DFT results

When HfTi3O8 (P3m1) is calculated with PBE (remark: doubtful), the lattice constant c is 9.888 Å and the mean distance from the Hf site to its 4 nearest neighbours is 1.940 Å.

We ran PBE on C2 Si1 W1 (P63mc) (-2.4% biaxial strain in the (10-10) plane) and found that its lattice constant c is 11.01 Å, its density is 8.564 g/cm³, its mean distance to the nearest neighbour is 1.915 Å, its shortest distance from Si to its first shell of neighbours is 1.864 Å, its longest distance from Si to its first shell of neighbours is 1.920 Å and its strain normal to the (10-10) plane is 1.871 %.

We ran r2SCAN on Ga1 Si1 (P63mc) (remark: doubtful) and found that its lattice constant c is 7.098 Å.

When O8 Ti3 W1 (Cm) (-2.4% biaxial strain in the (001) plane) is calculated with LDA (remark: doubtful: the cell's symmetry or starting geometry may have kept it from a lower structure), the lattice constant c is 7.801 Å, the density is 5.766 g/cm³, the mean distance to the nearest neighbour is 1.922 Å, the shortest distance from O to its first shell of neighbours is 1.890 Å, the longest distance from O to its first shell of neighbours is 2.181 Å and the strain normal to the (001) plane is 4.397 %.